Simulation summary

KBi$_{2}$SbO$_{6}$ in R3, rhombohedral, neutral K vacancy, 40-atom cell, from the pure elements / PBEsol / defect formation energy 3.4 eV
ZnGa$_{4}$Al$_{5}$ (110) in P2/m, monoclinic, 8.1 Å film / PBEsol / mean distance to the nearest neighbour 2.800 Å / distance between the film's outermost nuclei 6.507 Å / shortest distance between two atoms 2.697 Å
Mg$_{14}$SiSb in P-6m2, hexagonal, neutral N at an interstitial site, 32-atom cell, from the pure elements / r2SCAN / defect formation energy -1.9 eV
Au$_{3}$Sn$_{2}$Bi$_{2}$ (110) in C2/m, monoclinic, 8.1 Å film / HISS (remark: doubtful: it includes the strain energy of another functional's geometry) / surface energy 0.4 J/m2
KZrO$_{3}$ in C2/m, monoclinic / HSE06 / volume 14 Å³/atom
Zr$_{5}$AlPb$_{2}$ in C2/c, monoclinic, Sn at the Al position, 1 in 4 / PET-OMat-S (machine-learned potential) / substitution energy -0.3 eV
K$_{2}$OsBr$_{6}$ (001) in C2/m, monoclinic, 5.9 Å film / HSE12 / largest spin moment on one atom 1.522 μB
SnGe2SiO8 in P2/m, neutral Ge vacancy, 48-atom cell, from the pure elements / SevenNet-l3i5 (machine-learned potential) / defect formation energy 11.0 eV
CrIr7 in Fm-3m, Pd substituting for Ir (next to 12 Ir), 1 in 28 / OFR2 / density of states within about 0.4 eV of the Fermi level 0.838 states/eV per atom / spin polarisation near the Fermi level 14.64 % / largest spin moment on one atom 2.352 μB
LaIn, film, in (110) orientation,, about 14 Å thick / HSE06 / calculated band gap 0.0 eV
ordered In$_{0.5}$Al$_{0.5}$S in I4/mcm, tetragonal / MVS / density of states within about 0.4 eV of the Fermi level 0.013 states/eV per atom
BaBiSb in C2/c, monoclinic / PBEsol / bulk modulus 43 GPa
Zn$_{2}$ZrGe$_{2}$ (001) in Cmcm, orthorhombic, 9.5 Å film / r2SCAN / mean distance to the nearest neighbour 2.628 Å / distance between the film's outermost nuclei 8.055 Å / shortest distance between two atoms 2.498 Å
alpha-TeO$_{2}$, Ca at the Te position, 1 in 8 / rev-vdW-DF2 / calculated widest gap near the Fermi level 1.807 eV / calculated gap between filled and empty levels 1.807 eV; vs experiment: undoped TeO2 (α, P41212): optical gap = 3.75 eV
Ti$_{2}$C in Fd-3m, cubic, S at the C position, 6.25% S / r2SCAN / density of states within about 0.4 eV of the Fermi level 0.559 states/eV per atom
ScPtAgZn, film, in (110) orientation,, about 9 Å thick / PBEsol (remark: doubtful) / density of states within about 0.2 eV of the Fermi level 0.480 states/eV per atom